As measured, CdAl2S4 (tetragonal, I-4) has a band gap of 4.2 eV (approximate).
Task: estimate the hybrid DFT (HSE06) result for CdAl₂S₄ (P-42m).
Answer: theoretical band-gap energy 3.44 eV

Q: What does hybrid DFT (HSE06) give for K2LaYO4 (P2/m)?
A: The theoretical band-gap energy is 5.08 eV.